First-principles data

formula	system	theory	remark	Bader charge of C (ground state) [e]	Bader charge of C (with the core hole, counting its charge) [e]	adsorbate's gain of Bader electrons with the core hole (which overstates the charge transfer)
silanol-terminated SiO₂ (α-cristobalite, (101) face) with 4.9 single ≡Si–OH sites per nm²	C atom (in C7H9MgO3; bonded to O and 3 C) of the adsorbed product of the step O-Mg(EtCp)* + O3 → O-Mg(EtCpO3)* (earlier: Mg(EtCp)2 binds at O-H and loses EtCp as EtCpH), areal coverage of 0.61 per square nanometer	r2SCAN on r2SCAN+rVV10 geometries	the product may have lower forms	0.47	-0.53	0.07